## intermetallic ZrPt8 (301) [I4/mmm]
BEEF-vdW, on RPBE's structures results
E_ads(H) from BEEF-vdW: -0.33 eV
E_ads(S) from BEEF-vdW: -1.74 eV
ΔE_H* − ΔE_S* from BEEF-vdW: 1.41 eV

## CuZnZrTe3 (copper zinc zirconium telluride) [C2/m], (20-1) facet
BEEF-vdW, on RPBE's structures results
remark: relaxed again to a c axis 11% longer than its try's
E_ads(H) from BEEF-vdW: 0.21 eV

## LaAu3Al4 [P4/mmm], (102) surface
BEEF-vdW, on RPBE's structures results
E_ads(H) from BEEF-vdW: -0.33 eV
adsorption energy ΔE_ads of CO calculated with the BEEF-vdW functional: -0.63 eV
ΔE_H* − ΔE_CO* (BEEF-vdW): 0.29 eV

## intermetallic HfZn4 (110) [I4/m], slab: large
BEEF-vdW, on RPBE's structures results
E_ads(H) from BEEF-vdW: -0.17 eV
E_ads(N) from BEEF-vdW: -1.71 eV
ΔE_H* − ΔE_N* from BEEF-vdW: 1.55 eV

## TmPd6Si4 (thulium palladium silicide) [P-6m2], (20-21) facet
BEEF-vdW, on RPBE's structures results
E_ads(H) from BEEF-vdW: -0.32 eV
E_ads(O) from BEEF-vdW: -1.44 eV
ΔE_H* − ΔE_O* from BEEF-vdW: 1.12 eV

## Co4GaGe3 (cobalt gallium germanide) [R3], (11-20) facet
BEEF-vdW, on RPBE's structures results
E_ads(H) from BEEF-vdW: -0.21 eV
adsorption energy ΔE_ads of CO calculated with the BEEF-vdW functional: -1.45 eV
ΔE_H* − ΔE_CO* (BEEF-vdW): 1.24 eV

## Zr3Be2B4 (zirconium beryllium boride) [C2/m], (310) facet
BEEF-vdW, on RPBE's structures results
E_ads(H) from BEEF-vdW: -1.24 eV
adsorption energy ΔE_ads of OH calculated with the BEEF-vdW functional: -2.57 eV
ΔE_H* − ΔE_OH* (BEEF-vdW): 1.33 eV

## BeAlB (beryllium aluminum boride) [F-43m], (111) facet
BEEF-vdW, on RPBE's structures results
E_ads(H) from BEEF-vdW: -0.47 eV
adsorption energy ΔE_ads of CO calculated with the BEEF-vdW functional: -0.95 eV
ΔE_H* − ΔE_CO* (BEEF-vdW): 0.48 eV

## CrB-type TaB (010), slab: large
BEEF-vdW, on RPBE's structures results
E_ads(H) from BEEF-vdW: -0.92 eV

## intermetallic SmRhBi (210) [Pnma]
BEEF-vdW, on RPBE's structures results
E_ads(H) from BEEF-vdW: -0.48 eV
adsorption energy ΔE_ads of OOH calculated with the BEEF-vdW functional: 1.90 eV
ΔE_H* − ΔE_OOH* (BEEF-vdW): -2.38 eV

## η′-Sn5Cu6 (102)
BEEF-vdW, on RPBE's structures results
E_ads(H) from BEEF-vdW: 0.00 eV

## intermetallic Sc2Ni3Ga5 (010) [Cmc21]
BEEF-vdW, on RPBE's structures results
E_ads(H) from BEEF-vdW: -0.23 eV
adsorption energy ΔE_ads of CO calculated with the BEEF-vdW functional: -1.41 eV
ΔE_H* − ΔE_CO* (BEEF-vdW): 1.18 eV

## Ru2Ir3 [C2/c], (20-1) surface
BEEF-vdW, on RPBE's structures results
E_ads(H) from BEEF-vdW: -0.39 eV
E_ads(S) from BEEF-vdW: -2.33 eV
ΔE_H* − ΔE_S* from BEEF-vdW: 1.94 eV

## intermetallic Li4Pd3 (001) [I4/mmm]
BEEF-vdW, on RPBE's structures results
E_ads(H) from BEEF-vdW: -0.30 eV
E_ads(S) from BEEF-vdW: -2.10 eV
ΔE_H* − ΔE_S* from BEEF-vdW: 1.80 eV

## Ti3ON (131) [C2/m], slab: large
BEEF-vdW, on RPBE's structures results
E_ads(H) from BEEF-vdW: -0.63 eV

## Zr3B4 [Immm], (001) surface
BEEF-vdW, on RPBE's structures results
E_ads(H) from BEEF-vdW: -0.72 eV
adsorption energy ΔE_ads of OH calculated with the BEEF-vdW functional: -2.06 eV
ΔE_H* − ΔE_OH* (BEEF-vdW): 1.34 eV